Computed values

Crystal	Symmetry	System	Functional	Defect's formation energy in mid-gap, under the growth that favours it [eV]	Interstitial's formation energy in mid-gap, from its element [eV]
Ag3Cu3P2S8	P1	interstitial N	the study of a defect (r2SCAN, against HSE06's band edges)	2.78	1.75